Simulation summary

## Br6LuNa3 [R3, rhombohedral]
PBEsol+D3 results
V/N: 28.7 A^3/atom

## perovskite AlCTi3
HSEsol results
electronic density of states near the Fermi level (within about 0.2 eV): 0.393 states/eV per atom

## Li2Mg2TlGaO6 [C2], +0.75% biaxial strain in the (001) plane
DD-r²SCANH results
calculated lowest direct bandgap: 4.554 eV

## Ag2CdS4Si [I-42m, tetragonal]
r²SCAN results
electron band mass: 0.21 m_e